A neutral vacancy on the Al sublattice (8-fold site) in tetragonal Ru-Co-Al compound RuCo2Al3 (space group P4/mmm) (supercell size: 24 atoms) was studied in r2SCAN, where its N(E) within ~0.4 eV of EF equals 0.643 states/eV per atom.

Au5Ag6Sn (space group Immm) was studied in HSE12s, where its N(E) within ~0.4 eV of EF equals 0.242 states/eV per atom.

Within PBEsol, Hf substituting for Nb in Nb2Cu3Al (space group P63/mmc) (1 in 12) is found to have a N(E) within ~0.4 eV of EF of 1.085 states/eV per atom, a maximum site-projected spin moment of 0.000 μ_B and a spin polarization near EF of -0.70 %.

A neutral N interstitial in tetragonal Mn-Ir compound MnIr3 (space group I4/mmm) (supercell size: 32 atoms) was studied in r2SCAN, where its N(E) within ~0.4 eV of EF equals 0.821 states/eV per atom, its spin polarization near EF equals -1.42 %, its total magnetic moment per cell equals 0.901 μ_B and its maximum site-projected spin moment equals 3.489 μ_B.

Within MS0, monoclinic Sc3SeTeS (space group C2/c) is found to have a N(E) within ~0.4 eV of EF of 0.524 states/eV per atom.

Within PBEsol, Zr incorporated on the W sublattice in tetragonal W-Rh-Ga compound W2Rh9Ga (space group P4/mmm) (1 in every 8 substituted) is found to have a N(E) within ~0.4 eV of EF of 0.727 states/eV per atom.

P substituting for N in TiTaN (space group P3m1) (1 in 9) was studied in HSE12s+SOC, where its N(E) within ~0.4 eV of EF equals 0.224 states/eV per atom.

Ti4C3Sb (space group P63/mmc) was studied in LAK, where its N(E) within ~0.4 eV of EF equals 0.385 states/eV per atom.